Calculations on an O atom (bonded to 2 In and 2 Zn; 3.74 Å from the defect) at an O vacancy holding two H (charge +2; as one H on metal and a hydroxyl; the missing O was bonded to 4 In; nearest metals In at 2.3 Å, In at 2.3 Å, In at 2.3 Å, In at 2.6 Å and Ga at 3.6 Å) in amorphous InGaZnO4 with a low mass density of 5.53 g cm⁻³ with HSE06 on r²SCAN geometries (remark: such values missed their lab check; a learned potential made the glass) yield a quadrupole coupling C_Q of ¹⁷O of 1.11 MHz.